hydroxylated (0001) surface of α-Al$_{2}$O$_{3}$ with a bridging OH density of 15.3 nm⁻², surface Al atom (bonded to 5 O; 1.4 Å below the adsorbate-free surface's top heavy atom) beside intact adsorbed MoOCl4, adsorbed at a surface density of 0.73 × 10¹⁴ per cm² by r²SCAN ΔSCF on r²SCAN+rVV10 geometries (remark: its lab check passed, but had no case like this; a bond of the surface opens) => Al 2p3/2 BE shift from the substrate signal 0.43 eV, Al 2p3/2 BE shift from the substrate line (initial-state part only) 0.32 eV, final-state contribution to the Al 2p3/2 core-level shift relative to the substrate peak 0.11 eV
bare (110) face of NiAl, surface Al atom (bonded to 6 Ni and 4 Al, and to F of the adsorbate; 0.1 Å above the adsorbate-free surface's top heavy atom) beside reacted WF6 (split into F5W (on Al and Ni) and F (on Al)), adsorbed at a surface density of 1.08 × 10¹⁴ per cm² by RPBE ΔSCF on r²SCAN+rVV10 geometries (remark: its lab check passed, but had no case like this; other products may be lower) => Al 2p3/2 BE shift from the substrate signal 0.41 eV
bare AlN(10-10), surface Al atom (bonded to 3 N, and to O of the adsorbate; 0.1 Å above the adsorbate-free surface's top heavy atom) beside the adsorbed product of the step MoO2Cl2 → MoO2Cl* + Cl*, coverage 1.08 per nm² by PBEsol ΔSCF on r²SCAN+rVV10 geometries (remark: its lab check passed, but had no case like this; the product may have lower forms) => Al 2p3/2 BE shift from the substrate signal 0.77 eV
bare (110) face of RuAl, surface Al atom (bonded to 6 Ru and 4 Al, and to I of the adsorbate; level with the adsorbate-free surface's top heavy atom) beside reacted SiH2I2 (split into SiH (on Ru), H (on Ru), I (on Ru) and I (on Al and Ru)), adsorbed at a surface density of 1.00 × 10¹⁴ per cm² by r²SCAN ΔSCF on r²SCAN+rVV10 geometries (remark: its lab check passed, but had no case like this; other products may be lower) => Al 2p3/2 BE shift from the substrate signal 0.74 eV, Al 2p3/2 BE shift from the substrate line (initial-state part only) 0.84 eV, final-state contribution to the Al 2p3/2 core-level shift relative to the substrate peak -0.10 eV